DFT results

trirutile-type LiMgFeF₆ (P4₂nm, No. 102)
functional: r2SCAN+U
volumetric mass density: 3.44 g/cm^3
E_hull (compound itself excluded from the hull): -11 meV/atom

SrHg₂Tl (Fm3̄m, No. 225)
functional: r2SCAN
volumetric mass density: 10.37 g/cm^3
energy of cohesion: 1.62 eV per atom
DOS at EF: 0.51 per eV per atom